DFT results

Fe [Im-3m], cleavage through a sheet of Sn on Fe sites in the (100) plane, 3.22 Sn per nm² or 1 per 4 primitive cells of the plane, neutral cell, cut between atomic planes 1.39 Å apart by r2SCAN on rescaled PBEsol geometries (remark: not checked against measurements) => rigid ΔW_sep per Sn atom (doped minus pure crystal) -1.30 eV, peak tensile stress in unrelaxed cleavage, approximated by the stress at PBEsol's peak-stress opening 26.3 GPa, estimated change in peak cohesive stress (σ_max − σ_max,pure)/σ_max,pure at the PBEsol peak-traction opening -18.6 %